Computed values

At the r2SCAN+rVV10 level, monoclinic K2Np2HfSe6 in #12 shows an electron effective mass of 0.45 m_e.